DFT results

Fe₄Co₈Ga₃Si (Pm-3m, No. 221); r2SCAN meta-GGA; mean atomic volume: 11.3 Å³/atom
PuCo₂Si₂ (Fmmm, No. 69), +1.5% [100] uniaxial strain; DFT (PBEsol); mean atomic volume: 14.3 Å³/atom
Co4PtSi5 (P4/m); AM05 (remark: doubtful: it includes the strain energy of another functional's geometry); formation energy: -0.52 eV per atom
In₃Ga₃PSb₅ (Pmm2, No. 25), (001) in-plane biaxial strain of -3.6%, no out-of-plane cell relaxation; r2SCAN meta-GGA (remark: doubtful); elastic strain energy: 27.50 meV/atom